First-principles data

crystal & method & remark & work of separation (WoS) [J/m2] \\
\hline
Cmcm YGe (001) on F$\bar{4}$3m BP (110) & r2SCAN+rVV10 & this method failed a lab check: work of separation & 1.61 \\